DFT results

otherwise H-covered Si(110), band of the Si-H stretch of SiH2 bonded to Ge and Si (2 modes per cell) at the reacting site after the step Si2H6(g) → Si2H5* + H* (at two bonded surface atoms (bare Ge and bare Ge)), 1.3 nm² cell / r2SCAN+rVV10 (remark: the product may have lower forms) / harmonic wavenumber (intensity-weighted mean) 2176 cm-1 / anharmonic wavenumber (Morse estimate) 2098 cm-1 / harmonic wavenumber with D in place of H 1564 cm-1
OH-terminated α-cristobalite SiO2(101) with 4.9 single Si-OH groups per nm², band of the antisymmetric N-C stretch of CH3 bonded to N (mixed with the rock of CH3 bonded to N; the higher in wavenumber of 2 such; one mode per cell) at the reacting site after the step O-H* + HfCp(NMe2)3 → O-Hf(C5H5)(NMe2)2* + HNMe2, lateral cell size 1.6 nm² / rev-vdW-DF2 (remark: such values missed their lab check in r2SCAN+rVV10; the product may have lower forms) / harmonic wavenumber 1149 cm-1
hydroxylated monoclinic HfO2(-111), with 2.3 terminal OH and 2.3 bridging OH per nm², band of the bend of OH bonded to two Hf (the 3rd highest in wavenumber of 4 such; one mode per cell) at the reacting site before the step (O)2HfCl2* + H2O → (O)2HfCl(OH)* + HCl (earlier: HfCl4 binds at O-H and loses Cl as HCl, then the grafted group loses Cl as HCl to another O-H), 1.3 nm² cell / rev-vdW-DF2 (remark: such values missed their lab check in r2SCAN+rVV10) / harmonic wavenumber 875 cm-1
β-phase Si3N4 (0001) surface with areal densities of 6.0 NH2/nm² and 6.0 NH/nm², band of the Si-N stretch of NH2 bonded to Si (mixed with the motion of the slab's own bonds; 2 modes per cell) at the reacting site after the step N-H* + MoCl5 → N-MoCl4* + HCl, lateral cell size 1.5 nm² / r2SCAN+rVV10 (remark: such values missed their lab check in r2SCAN+rVV10; the product may have lower forms) / harmonic wavenumber (intensity-weighted mean) 872 cm-1 / harmonic wavenumber with D in place of H 829 cm-1